DFT results

Q: What does mBJ give for monoclinic ordered Mg0.5Zn0.5O [No. 8]?
A: The hole eff. mass (directional harmonic avg.) is 1.737 m_e.

Q: What does AM05 give for trigonal ordered Ga0.5Al0.5N [No. 156] (+2% [1-100] uniaxial strain)?
A: The hole eff. mass (directional harmonic avg.) is 0.592 m_e.

Task: estimate the DFT-PBEsol result for monoclinic disodium carbonate [No. 12] (biaxially strained by +1.5% in the (001) plane) (remark: doubtful).
Answer: hole eff. mass (directional harmonic avg.) 3.247 m_e

Q: What does DFT-PBE give for rhombohedral ordered Sn0.2Si0.8C [No. 160] (biaxially strained by -1% in the (0001) plane)?
A: The hole eff. mass (directional harmonic avg.) is 0.609 m_e, the elastic strain energy is 3.681 meV/atom and the average in-plane stress (σxx + σyy)/2 (tensile > 0) is -5.088 GPa.

Task: estimate the DFT-PBEsol result for MgPbSSe [P3m1].
Answer: hole eff. mass (directional harmonic avg.) 0.589 m_e

Q: What does DFT-PBE give for In4Ga3AlN8 [P-4]?
A: The hole eff. mass (directional harmonic avg.) is 0.177 m_e.

Q: What does DFT-PBE give for cubic barium metatitanate (remark: doubtful)?
A: The hole eff. mass (directional harmonic avg.) is 1.158 m_e.

Task: estimate the LAK result for InScN2 [P3m1] (on the lattice of InAlN2) (remark: doubtful).
Answer: hole eff. mass (directional harmonic avg.) 0.921 m_e

Q: What does AM05 give for tetragonal In2CaTe4 [No. 82]?
A: The hole eff. mass (directional harmonic avg.) is 1.094 m_e, the modulus of rigidity (Hill average) is 6.96 GPa, the Young's modulus (Voigt–Reuss–Hill average) is 18.82 GPa, the stiffness matrix element C11 is 57.13 GPa and the stiffness matrix element C12 is 19.42 GPa.

Task: estimate the DFT-PBEsol result for cubic potassium metatantalate [No. 221] (biaxially strained by +1.6% in the (111) plane) (remark: doubtful).
Answer: hole eff. mass (directional harmonic avg.) 1.490 m_e

Task: estimate the DFT-PBEsol result for orthorhombic InBa2SbTe5 [No. 36].
Answer: hole eff. mass (directional harmonic avg.) 0.383 m_e

Task: estimate the DFT-PBEsol result for monoclinic TiMg2SiO6 [No. 8] (remark: doubtful).
Answer: hole eff. mass (directional harmonic avg.) 3.833 m_e

Q: What does DFT-PBEsol give for trigonal Al2LuLaO6 [No. 164]?
A: The hole eff. mass (directional harmonic avg.) is 1.963 m_e, the modulus of rigidity (Hill average) is 66.98 GPa, the Young's modulus (Voigt–Reuss–Hill average) is 177.8 GPa, the stiffness matrix element C11 is 218.3 GPa and the stiffness matrix element C12 is 127.5 GPa.

Task: estimate the DFT-r2SCAN result for rhombohedral nickelous carbonate [No. 167] (+2% uniaxial deformation along [11-20], cell otherwise fixed) (remark: doubtful).
Answer: hole eff. mass (directional harmonic avg.) 3.322 m_e

Task: estimate the DFT-r2SCAN result for cubic TaPb2LaO6 [No. 225].
Answer: hole eff. mass (directional harmonic avg.) 0.551 m_e

Q: What does PBE+D3 give for RbPbI2Br [P4/mmm]?
A: The hole eff. mass (directional harmonic avg.) is 0.106 m_e.